Simulation summary

WO3 [P21/c], Ru on W's site by r²SCAN with HSE06 band edges (remark: a further charge may be stable) → highest thermodynamically stable charge state 2 e
α-cristobalite SiO<sub>2</sub>(101) surface with a single-silanol density of 4.9 nm⁻², reaction O-GaEt2* + NH3 → O-GaEt(NH2)* + C2H6 (co-reactant's ligand exchange; following O-H* + GaEt3 → O-GaEt2* + C2H6; the grafted Ga is bonded to one O and one OH of the surface), in-plane supercell area 1.63 nm² by rev-vdW-DF2//r²SCAN+rVV10 (remark: r2SCAN+rVV10 missed its lab check on barriers) → activation energy from the adsorbed state 1.14 eV, ΔE<sub>TS</sub> with reactants at infinite separation as reference 0.22 eV, reverse activation energy from the adsorbed products 0.86 eV
the reaction SiBr3Cl* → SiBr2Cl* + Br* on Si-terminated NbSi2(10-12) by r²SCAN+rVV10//rev-vdW-DF2 (remark: not checked against measurements) → reaction energy E<sub>rxn</sub>, non-interacting separate adsorbates -1.43 eV
amorphous TiO<sub>2</sub> with 4.1 OH per 100 Å² of surface, reaction C6H11O* + H2 → C6H12O + H* at a full inhibitor layer of 3-hexyne (bound by hexyne + H* → C6H11*; 2.7 per nm²), cell footprint 1.46 nm², gas pressure set to 10 Pa by transition-state theory on ωB97M-V//r²SCAN+rVV10 (remark: r2SCAN+rVV10 missed its lab check on layers' densities and losses; one patch of a glass that a learned potential made) → log10(k<sub>rev</sub>/s⁻¹) at 250 °C 9.2, Arrhenius activation energy of the gaseous product's desorption step, 250 °C 0.87 eV, lg(k<sub>des</sub>/s⁻¹) for gaseous product desorption, T = 250 °C 9.8
Mo(CO)6* on CO-precovered Mo(110), 4.6 CO nm⁻², 1.75 nm² cell by RPBE//rev-vdW-DF2 (remark: the same calculation in rev-vdW-DF2 missed its lab check on clean surfaces) → adsorption energy, with more negative values meaning stronger binding -1.95 eV, adsorption energy relative to that on the clean surface (positive = destabilized) 0.10 eV
β-Si3N4(0001) with 6.0 NH2 and 6.0 NH per nm², reaction Ru(chd)(CO)3 → Ru(chd)(CO)2* + CO (neutral ligand's displacement; chd = 1,3-cyclohexadiene), 1.50 nm² cell by r²SCAN+rVV10 → Bader charge of the reacting N atom at the transition state -1.55 e, Bader charge of the reacting Ru atom at the transition state 0.84 e, Bader charge of the reacting C atom at the transition state 1.08 e
diamond cubic Si [Fd-3m], Ge on Si's site next to interstitial Si, charge -1, spin 1/2, about Cs symmetry, nucleus: Si with 4 Si at 2.36 to 2.37 Å, 2.94 Å from the atom with the most spin, mean of 2 alike by PBEsol on HSE06 geometries (remark: probably depends on the cell's size; sensitive to the k-mesh; the isotropic part lacks core polarization) → ²⁹Si isotropic hyperfine coupling constant -78.7 MHz, silicon-29 dipolar hyperfine coupling constant (A∥ − A<sub>iso</sub>)/2 -1.55 MHz
scandium trialuminide [Pm-3m, no. 221], freestanding 0.61 nm (100) film, 3-atomic-layer slab, Al termination on both surfaces, ordered N overlayer adsorbed on the upper one at a coverage of 6 atoms/nm², 300 K, current ∥ [010] by r2SCAN (remark: not checked against measurements) → ballistic conductance per unit width 2.90 G₀/nm, ballistic conductance normalised to cross-sectional area 0.367 ×10¹⁵ S/m², ballistic conductance per area normalized to the bulk value 0.632, conductivity normalised by its bulk value at the same constant τ 0.380, G<sub>bal</sub>/G<sub>bal</sub>,clean along the same crystal direction 0.539
the reaction CH2NH2* → CH2NH* + H* on N-terminated ε-TaN(10-11) by optB88-vdW//rev-vdW-DF2 (remark: not checked against measurements) → reaction energy E<sub>rxn</sub>, non-interacting separate adsorbates -1.29 eV
the aqueous reaction HF + GeF2(SiH3)2 → GeF3(SiH3) + SiH4, undissociated molecules at 1 mol/L in pure water, no explicit solvent by r²SCAN-D4/SMD//B3LYP-D4 (remark: checked against only a few measurements; the continuum hydrates HF too weakly) → free-energy change ΔG from reactants to products at 25 °C -57.0 kJ mol⁻¹
Ti2N [P42/mnm], F trapped at a vacancy of Ti by r²SCAN+rVV10 on rescaled r²SCAN geometries (remark: not checked against measurements) → common logarithm of the vacancy content per matrix atom that puts half of the F in F–vacancy complexes at 100 °C -18.2, common logarithm of the vacancy content per matrix atom that puts half of the F in F–vacancy complexes at 400 °C -10.3, common logarithm of the vacancy content per matrix atom that puts half of the F in F–vacancy complexes at 800 °C -6.6
Si<sub>27</sub>C<sub>18</sub>O<sub>45</sub>H<sub>54</sub> supercell representing low-k OSG (SiCOH) with 2 terminal methyls per 3 Si, reaction Si-CH3 + NH3 → Si-NH2 + CH4 of one molecule with one Si-CH3 bond, a single typical 1.84 Å bond between the attacked Si (bound to 3 O, 1 C) and the leaving C (bound to 3 H, 1 Si, angles to the bond 109°, 111°, 113°) by r²SCAN+rVV10 (remark: this method missed its lab check on reaction energies; the glass is a bond-switching model) → reaction energy (relative to the gas-phase molecule and pristine glass, by-product in the gas phase, negative if exothermic) -0.71 eV
La<sub>7</sub>Ir<sub>3</sub> [P6<sub>3</sub>mc, no. 186], r2SCAN lattice parameters and atomic positions by LAK + Boltzmann transport with a constant relaxation time (remark: the same calculation in r2SCAN missed its lab check on Hall coefficients for a constant mean free path) → ordinary low-field Hall coefficient R<sub>H</sub> for B ∥ a at 295 K (negative for electrons) 4.70 ×10⁻¹⁰ m³/C, ordinary Hall resistivity per unit field ρ<sub>H</sub>/B at 295 K for weak B along c (negative for electron-like conduction) 8.48 ×10⁻¹⁰ m³/C, orientationally averaged weak-field ordinary Hall coefficient at 295 K 5.96 ×10⁻¹⁰ m³/C
cation-deficient wurtzite Al<sub>0.75</sub>Sc<sub>0.25</sub>N with 4.17% of cation sites vacant to compensate O on 12.5% of anion sites, stress-free, one Al<sub>34</sub>Sc<sub>12</sub>N<sub>42</sub>O<sub>6</sub> SQS, homogeneous ferroelectric reversal along the path through the layered-hexagonal nonpolar reference by r2SCAN → ½ΔP on switching, c-axis component 106.9 μC/cm2
neutral Br atom interacting with a neutral La atom in vacuum, lowest state found, referenced to the free atoms by scalar-relativistic MP2 (remark: not checked against measurements) → energy relative to the separated atoms at R = 1 Å 243.1 eV, energy relative to the separated atoms at R = 1.1 Å 166.3 eV, energy relative to the separated atoms at R = 1.2 Å 115.2 eV, energy relative to the separated atoms at R = 1.3 Å 79.64 eV, energy relative to the separated atoms at R = 1.5 Å 36.56 eV, energy relative to the separated atoms at R = 1.6 Å 23.90 eV
gaseous As(NiPr2)3 by PBE0-D3(BJ) → permanent dipole moment 0.56 D, HOMO level -5.22 eV, calculated HOMO-LUMO separation 5.00 eV, ZPE 1539.9 kJ mol⁻¹, absolute entropy at 298 K (standard state) 756 J/(mol K), calculated harmonic wavenumber of the strongest IR absorption band 3123 cm^-1
clean W(110) surface, B atom (bonded to 3 Cl, and to 3 W of the surface) of intact adsorbed BCl3, surface coverage 0.88 nm⁻² by r²SCAN ΔSCF on r²SCAN+rVV10 geometries (remark: not checked against measurements; at best metastable, as a reacted form is lower) → ΔE<sub>B</sub>(B 1s) relative to B bound to 3 Cl in BCl<sub>3</sub>(g), with the adsorbate-free work function φ added to the Fermi-referenced E<sub>B</sub> -3.28 eV, B 1s binding-energy shift excluding final-state relaxation, with the pre-adsorption surface work function added (reference: B bonded to 3 Cl in gas-phase BCl<sub>3</sub>) -0.14 eV, screening contribution to the B 1s binding energy shift with respect to B bound to 3 Cl in gaseous BCl<sub>3</sub>, with the work function of the adsorbate-free surface added -3.14 eV
SiCl<sub>2</sub>I<sub>2</sub> adsorbate on a Mo/Si-terminated (110) slab of tetragonal MoSi<sub>2</sub> by detailed balance with unit sticking on optB88-vdW//rev-vdW-DF2 (remark: the same calculation in rev-vdW-DF2 missed its lab check on binding energies) → log10(k<sub>des</sub>/s⁻¹) at 200 °C -11.7, log10(k<sub>des</sub>/s⁻¹) at 300 °C -6.7, log10(k<sub>des</sub>/s⁻¹) at 400 °C -3.2
rhodium silicide [P2<sub>1</sub>3, no. 198], unsupported nanowire of diameter 0.86 nm with its axis along [110], made, 30-atom Rh<sub>15</sub>Si<sub>15</sub> repeat unit by r2SCAN (remark: this method missed its lab check on elements' work functions; magnetic here, unlike the bulk, perhaps spuriously) → work function Φ 4.75 eV
gaseous AlH2(NEtMe2), name: (ethyldimethylamine)dihydridoaluminium by ωB97M-V//ωB97X-D3(BJ) → cation energy change on optimisation from the neutral molecule's geometry -0.98 eV
gas-phase dissociative ionization e⁻ + GaMe(NMe3) → GaMe + NMe3⁺ + 2 e⁻ by r²SCAN-D4//ωB97X-D3(BJ) (remark: not checked against measurements) → thermochemical threshold at 0 K 7.98 eV
a-Al<sub>2</sub>O<sub>3</sub>/a-SiO<sub>2</sub> stack, model's only Al atom bonded to six O in the amorphous Al2O3 in a stack by PBEsol on HSE06 geometries (remark: atoms' shifts narrowly missed their lab check; one small model of the interface; the frozen core made Al's shifts 12% off in test molecules) → Al 2p ΔBE (initial state) vs. the a-Al<sub>2</sub>O<sub>3</sub> interior average 0.44 eV
α-aluminum oxide, hydrogen interstitial paired with the hydrogen interstitial (H<sub>i</sub>–H<sub>i</sub>), spin-1/2 center with charge -1 and roughly C1 symmetry by HSE06 (remark: this charge is never the stable one) → summed spin population Σρ(Al) 0.01 electrons, summed spin population Σρ(H) 0.66 electrons, summed spin population Σρ(O) 0.33 electrons
gaseous TaMe5 by PBE0-D3(BJ) → shortest Ta-C distance, centre to ligand 2.135 Å, longest Ta-C bond length, centre to ligand 2.163 Å, intrinsic atomic orbital charge on the central Ta 1.59 e, atoms-in-molecules (AIM) charge of the central Ta atom 2.37 e
purple plague [Fm-3m, no. 225], Al excess of 0.2 at.% by RPBE + dilute-defect thermodynamics (remark: the same calculation in r2SCAN missed its lab check on diffusion in compounds; a lower path may exist) → effective activation energy for divacancy-mediated diffusion at 300 °C (formation + migration) 3.49 eV
reaction Ir(acac)3* → Ir(CH3C(O)CHC(CH2)O)(acac)2* + H* on Al/Ir-terminated IrAl(110), acac: acetylacetonate by harmonic transition-state theory on RPBE//rev-vdW-DF2 → lg(k<sub>rev</sub>/s⁻¹) at 300 °C, site-normalised, unit coverages 13.1, log10 of the reactive sticking probability at 300 °C -23.7
HfCl<sub>4</sub> adsorption on GaN(0001) covered by NH<sub>2</sub> on 0.75 and NH<sub>3</sub> on 0.25 of the top Ga atoms, undissociated, 0.95 molecules/nm² by r²SCAN+rVV10 (remark: not checked against measurements; the slab has an unscreened polarization field) → E<sub>ad</sub> (negative values indicate attraction to the surface) -1.66 eV
a-InGaZnO<sub>4</sub> cooled at a rate of 3 × 10¹² K/s, Ga atom (bonded to 4 O at 1.81 to 1.88 Å) (the higher in coupling of 2 such), defect-free, melt-quenched sample 5 by r²SCAN with semicore states (remark: such values missed their lab check; a learned potential made the glass) → C_Q (e²qQ/h) of ⁷¹Ga 20.0 MHz
monoclinic zirconium dioxide, hydrogen interstitial (H<sub>i</sub>), defect charge of +1 by HSE06 → minimum principal value of the onsite force-constant tensor Φ<sub>ii</sub> of the hydrogen atom 2.1 eV/Å², intermediate principal on-site spring constant k<sub>mid</sub> of hydrogen 2.9 eV/Å², on-site IFC of H (stiffest axis) 45.7 eV/Å²
Mo(110) (bare) versus SiOCH, represented by methylated amorphous SiO<sub>2</sub> with 2.8 Si–CH<sub>3</sub> and 1.4 OH per nm², initial uptake of bis(ethylcyclopentadienyl)ruthenium after the inhibitor 3-hexyne (100 Pa; a layer with a one-molecule gap in each cell wherever it stays), precursor partial pressure 10 Pa by transition-state theory on optB88-vdW//r²SCAN+rVV10 (no better than guessing on published processes) (remark: r2SCAN+rVV10 missed its lab check on sticking probabilities; first steps on ideal surfaces, not a film's selectivity; one patch of a glass that a learned potential made; the slab may have a lower form; this approach missed its lab check on selectivity; uptake on Mo(110) is rough; uptake on SiOCH may be too high) → log10 of the uptake selectivity for Mo(110) over SiOCH (ratio of rates) at 250 °C 12.0, log10 of the uptake selectivity for Mo(110) over SiOCH (ratio of rates) at 350 °C 9.2
neutral Nb atom interacting with a neutral Cd atom in vacuum, lowest state found, referenced to the free atoms by scalar-relativistic PBE0 (remark: not checked against measurements) → energy relative to the separated atoms at R = 2.2 Å 1.487 eV, energy relative to the separated atoms at R = 2.4 Å 0.341 eV, energy relative to the separated atoms at R = 2.6 Å -0.163 eV, energy relative to the separated atoms at R = 2.8 Å -0.363 eV
neutral Sn atom interacting with a neutral Re atom in vacuum, lowest electronic state found, interaction energy divided by the bare nuclear Coulomb repulsion by scalar-relativistic r²SCAN (remark: not checked against measurements; lacks spin-orbit coupling, which matters here) → screening function φ(1.1 Å) 0.00378, screening function φ(1.2 Å) 0.00269, screening function φ(1.3 Å) 0.00192, screening function φ(1.4 Å) 0.00136, screening function φ(1.5 Å) 0.000955, screening function φ(1.6 Å) 0.000655